Hf2N (P-3m1) / OFR2 / volume 15.2 Å3/atom
ScAgTiSeS3 (C2/m) / PBEsol / volume 20.5 Å3/atom
La3NiPt2Sn2Zn (Amm2, No. 38) / r2SCAN / volume 22.6 Å3/atom
As2InRbZn (C2/m, No. 12) / PBEsol / volume 28.5 Å3/atom